* water-solvated [Mn(HO2)2(H2O)4] complex, octahedral, sextet, ligand bound by 2 O, protonated at O ×2; ligand, in any protonation state: peroxide: B3LYP-D4/C-PCM with 12 explicit outer waters average Mn–O(ligand) bond length 2.119 angstrom, average Mn–OH₂ bond length 2.295 angstrom, number of solute–H···OH₂ hydrogen bonds to the outer waters 8, hydrogen-bond number NHB (donor: outer waters, acceptor: solute) 7